Calculated properties

compound, space group, case, functional, remark, result
ordered Si0.5Ge0.5, C2/c, "neutral Ge vacancy, supercell size: 64 atoms, chemical potential limit: Si-rich", PBEsol, -, E_f 3.10 eV
TiAl (titanium aluminide), P-3m1, -, r2SCAN, -, electronic density of states near the Fermi level (within about 0.4 eV) 0.729 states/eV per atom
HfAlN, Pmn21, "C-for-N substitution, x_C = 25%", PBE, -, electronic density of states near the Fermi level (within about 0.4 eV) 0.179 states/eV per atom
MoRu, P-6m2, "Cr substituting for Mo, 1 in 18", r2SCAN, -, lattice parameter a 2.745 Å; c 4.418 Å; mean distance between the dopant and its 12 nearest neighbours 2.692 Å; volumetric strain based on volume per atom -0.729 %
CoFe, -, "(001) film, film thickness ~8 Å, {110}-oriented with respect to the parent cubic axes", PBEsol, -, lattice parameter a 2.781 Å; b-axis length 3.954 Å; avg. NN distance r_NN 2.370 Å; geometric thickness (center to center of the outermost atoms) 5.822 Å
BiSbTe3, R3m, "sheet, 2L", HSE06, doubtful, ionization potential (IP) 5.10 eV
TiTaSi2, P-6m2, -, PBEsol, -, electronic density of states near the Fermi level (within about 0.2 eV) 0.420 states/eV per atom; average band velocity magnitude at E_F 6.578 10⁵ m/s; G_VRH 66.44 GPa; VRH-averaged elastic modulus E 176.4 GPa; single-crystal elastic constant C11 205.5 GPa; single-crystal elastic constant C12 145.9 GPa
TiPtSi2, Pmn21, -, PET-MAD-S 1.6 (machine-learned potential), -, atomic volume 15.5 Å3/atom
cubic STO, -, "In-for-Ti substitution, x_In = 25%", mBJ, doubtful, total spin moment m_s of the cell 1 μ_B
ordered Mg0.5Zn0.5O, P3m1, -, MACE-MPA-0 (machine-learned potential), -, G_VRH 43.36 GPa; VRH-averaged elastic modulus E 116.7 GPa; single-crystal elastic constant C11 194.4 GPa; single-crystal elastic constant C12 106.6 GPa; single-crystal elastic constant C13 90.54 GPa; single-crystal elastic constant C33 174.0 GPa
SnO2 (stannic oxide), -, "P-for-O substitution in a sheet, x_P = 12.5%", r2SCAN, "doubtful: the cells may be in different spin or electronic states, so their differences needn't come from the stated change", mean distance between the dopant and its 3 nearest neighbours 2.607 Å
Ag2CoSn, F-43m, "(110) slab, d_slab = 9.0 Å", PBEsol, -, work function Φ 4.57 eV
ordered W0.75Mo0.25O2, Imm2, -, r2SCAN, -, CBM effective mass 0.64 mₑ
In2GaAs2Sb, Imm2, "(100) slab, d_slab = 4.3 Å", vdW-DF2, -, EA 3.72 eV
In4P3As, R3m, "Sn substituting for In (site 3 of 4), 1 in 16", PBEsol, -, calculated gap between the highest occupied and lowest unoccupied levels 0.000 eV
NbN, -, "(11-20) film, about 9 Å thick", LDA, -, lattice parameter a 2.841 Å; b-axis length 5.059 Å; avg. NN distance r_NN 2.131 Å; geometric thickness (center to center of the outermost atoms) 7.120 Å